| Formula | Symmetry | System | Method | Remark | Result |
|---|---|---|---|---|---|
| C on Ga's site with added H near the interface of Si3N4 on the polar faces of GaN | - | Si3N4/GaN interface 1, gallium-polar (0001) orientation of the GaN, 0.5 Å into the GaN | TASK | one site in one model; includes a wider rearrangement of the stack; the same calculation in HSE06 missed its lab check | thermodynamic charge-state transition energy (+2/0) from the valence band top of GaN 1.69 eV; thermodynamic charge-state transition energy (0/-1) from the valence band top of GaN 2.84 eV |
| h-BN | P63/mmc | N on B's site, at the measured lattice, charge +1, spin 1/2, about D3h symmetry, nucleus: N with 1 N at 1.38 Å and 2 B at 1.48 Å, 1.38 Å from the atom with the most spin, mean of 3 alike | r2SCAN on HSE06 geometries | in a test radical the isotropic part was over 25% off the all-electron value | isotropic ¹⁴N hfcc 3.83 MHz; ¹⁴N anisotropic hyperfine constant b (A∥ = a + 2b) 6.86 MHz |
| amorphous indium gallium zinc oxide with an atomic ratio of In:Ga:Zn = 1:3:6 | - | 21 Ga atoms, defect-free, melt-quenched sample 6 | LAK on r2SCAN geometries | such values missed their lab check; a learned potential made the glass | ⁷¹Ga C_Q magnitude averaged over all sites 18.5 MHz; mean absolute ⁷¹Ga C_Q of the 19 GaO4 sites 18.8 MHz |
| reaction Ru(Me-amd)2(CO)2* → Ru(Me-amd)2(CO)* + CO* on Ru/Si-terminated CsCl-type RuSi(110) | - | Me-amd: N,N'-dimethylacetamidinate | RPBE//rev-vdW-DF2 | this method puts whole depositions too far uphill | reaction energy at infinite separation of the adsorbed species -1.85 eV |
| RuTi | #221 | Sn diffusion via vacancies, replacing ruthenium, with a ruthenium-site vacancy as its partner | optB86b-vdW on r2SCAN geometries | not checked against measurements; a structure wasn't relaxed in its final electronic state | solute–vacancy binding energy (positive = attractive) 0.07 eV |
| NH2NH adsorbed on Ru(0001) already carrying 11.8 F adatoms per square nanometre | - | supercell area of 1.02 nm² | RPBE//rev-vdW-DF2 | the same calculation in rev-vdW-DF2 missed its lab check on clean surfaces | E_f (vs. NH3(g), H2(g)) 1.37 eV; change in E_ads with respect to the pristine surface (positive = less strongly bound) 0.28 eV |
| gas-phase ligand exchange TiH(N(CH3)2)2Cl + SiH4 → TiH2(N(CH3)2)2 + SiH3Cl | - | - | ωB97X-D3(BJ) | - | ΔSr(T = 298 K, P = 1 bar) 18.1 J/(mol K); ΣZPE(products) − ΣZPE(reactants) -3.4 kJ/mol |
| gaseous WCl5(NHtBu) | - | name: (tert-butylamido)pentachlorotungsten | G0W0@ωB97X-D3(BJ)//ωB97X-D3(BJ) | not checked against measurements | binding energy of occupied level 25, counted from the highest, with levels of like energy grouped 24.6 eV; binding energy of occupied level 26, counted from the highest, with levels of like energy grouped 25.0 eV; binding energy of occupied level 27, counted from the highest, with levels of like energy grouped 25.5 eV; binding energy of occupied level 28, counted from the highest, with levels of like energy grouped 28.4 eV |
| CoCp2 adsorbed on aminated monoclinic HfO2(001), with 3.8 bridging NH2 and 3.8 bridging OH per nm² | - | coverage 0.95 per nm², intact | r2SCAN+rVV10 | the surface is metastable, as it has a lower form | surface distortion energy 0.02 eV; adsorbate contribution to the deformation energy 0.01 eV; interaction energy of the strained adsorbate and surface in the distortion/interaction analysis -0.70 eV; ΔEc,nl on adsorption (nonlocal dispersion term) -0.49 eV |
| sinoite (Si2N2O) | - | B_Si-Al_Si pair, charge +1, spin 3/2, about C1 symmetry, nucleus: Si with 1 O at 1.61 Å and 3 N at 1.69 to 1.78 Å, 1.78 Å from the atom with the most spin | PBEsol on HSE06 geometries | the isotropic part lacks core polarization | A_iso(²⁹Si) 8.38 MHz; anisotropic ²⁹Si hyperfine constant b (A∥ = a + 2b) -0.09 MHz |
| Al₁ on 3% biaxially strained (tensile) monolayer WSe2 | - | - | r2SCAN+rVV10 | may depend on the cell and k-mesh | minimum adatom–Se distance at the TS of the lowest-barrier hop 2.69 angstrom; adatom height at the transition state of the easiest hop, relative to the clean surface's outermost atom 2.00 angstrom; Bader partial charge at the lowest-barrier hop's transition state 0.84 e; absolute Hirshfeld spin moment of the adatom at the saddle point of the easiest hop 0.02 Bohr magnetons |
| complex of one oxygen vacancy and 2 hydrogen atoms near the interface of SiO2 on the polar surfaces of Al0.25Ga0.75N | - | 1.0 Å deep in a-SiO2 beyond interface no. 1 (metal-polar Al0.25Ga0.75N(0001)) | HISS | one site in one model; not checked against measurements | passivation energy gain relative to 2 free H atoms (positive = bound), for charge +1 both with and without the added atoms 5.14 eV; passivation energy gain relative to 2 free H atoms (positive = bound), for charge 0 both with and without the added atoms 6.29 eV; binding energy of 2 H atoms with respect to free atoms, positive for bound, Fermi level at the Al0.25Ga0.75N conduction-band edge 6.03 eV |